With HSE06 with spin–orbit coupling, we obtain for Cd2SrP2 (P-3m1) an undoped Seebeck coefficient α at 900 K (scattering rate ∝ DOS) of -781 μV/K. Calculations on the 197Au Mössbauer spectrum of AuAg2F8 (C2/m) with r2SCAN meta-GGA yield a quadrupole splitting ΔEQ of Au of 0.28 mm/s, an electric field gradient Vzz at Au of 2.36 ×10²¹ V/m² and an asymmetry parameter η of the Au EFG tensor of 0.87. With r2SCAN with spin–orbit coupling, we obtain for Sr6YCrB6O18 (R-3) a MCA constant of 0.0034 MJ/m³ and a MAE of 0.0082 meV per magnetic atom. Calculations on silver iodate (Pca21) (cell and ions relaxed in r2SCAN+rVV10) with G0W0@r2SCAN, plus r2SCAN's shift by spin-orbit coupling yield a computed minimum direct energy gap of 4.40 eV. When AgIO3 (Pca21) is measured, the band gap is 3.4 eV (approximate value). Calculations on ZnAuIrMg (Pmmm) with r2SCAN meta-GGA yield an Ir NQCC (absolute value) of 195 MHz, a highest NQR transition frequency for Ir of 102 MHz, an electric field gradient Vzz at Au of 34.3 ×10²¹ V/m², an asymmetry parameter η of the Au EFG tensor of 0.07, an Au NQCC (absolute value) of 453 MHz and a highest NQR transition frequency for Au of 227 MHz. Calculations on a Nb_Zr center in lanthanum zirconate (C2/m) (at the defect's most favorable μ limit) with r2SCAN with HSE06 band edges yield an E_form (EF at midgap) of -1.02 eV. With r2SCAN with spin–orbit coupling, we obtain for Cr3SeI6Br (P3m1) a Se orbital moment for magnetization along the c axis of 0.010 μB, a Br orbital moment for magnetization along the c axis of 0.002 μB, a μ_orb of Se (spins ∥ a) of 0.013 μB and a μ_orb of Br (spins ∥ a) of 0.002 μB. Calculations on a Ba_Bi center in Ba3Bi2P4O16 (C2/c) (at the defect's most favorable μ limit) with r2SCAN with HSE06 band edges (remark: further charges may be stable) yield a charge-state 0 formation energy (EF at the VB maximum) of 1.34 eV and a charge-state -1 formation energy (EF at the VB maximum) of 2.83 eV. Calculations on K2MnW3O12 (R-3m) with r2SCAN with spin–orbit coupling yield a μ_orb of Mn (spins ∥ a) of -0.029 μB. Calculations on InAu2Ca (P63/mmc) with r2SCAN meta-GGA yield an Au NQCC (absolute value) of 33.3 MHz and a highest NQR transition frequency for Au of 16.7 MHz. Calculations on Pt6NiHf (P4/mmm) with r2SCAN with spin–orbit coupling yield a MCA constant of -0.95 MJ/m³ and a MAE of -0.73 meV per magnetic atom. Calculations on Sr6SbP3 (P21/m) with r2SCAN with spin–orbit coupling (remark: The undoped crystal's own electrons and holes change the coefficient by 10 μV/K or more up to 10¹⁸ per cm³ at 900 K, and the second set's often at heavier doping and lower temperature too. Those values hang on the gap, and on giving electrons and holes the same relaxation time. r2SCAN usually makes a gap too narrow. HSE06 gives these bands a gap of 1.28 eV) yield an undoped Seebeck coefficient α at 600 K (scattering rate ∝ DOS) of -244 μV/K and an undoped Seebeck coefficient α at 900 K (scattering rate ∝ DOS) of 202 μV/K.